formula  space group  method  result
Al7Te10  R32  r2SCAN+rVV10  density 4.45 g/cm3; E_compound − E_competing phases -5 meV per atom; cohesive energy 3.54 eV/atom
Ga1 Li1 S1 Se1 Si2  P-3m1  r2SCAN+rVV10  E_form -0.67 eV/atom